Simulation summary

At the GGA-PBEsol level, orthorhombic V2Al (space group Cmcm) (+3% isotropic strain within the (010) plane) shows a V/N of 13.9 Å3/atom.

According to r²SCAN, monoclinic Pb3WO6 (space group C2/m) has a V/N of 15.5 Å3/atom.